HSE06 on r2SCAN geometries gives a Zn atom (bonded to 4 O at 1.87 to 2.01 Å) in InGaZnO$_{4}$ (amorphous, quench rate = 270 K/ps) (quenched structure 3, no defects) (remark: such values missed their lab check; a learned potential made the glass) a ⁶⁷Zn quadrupolar coupling constant C_Q of -22.6 MHz.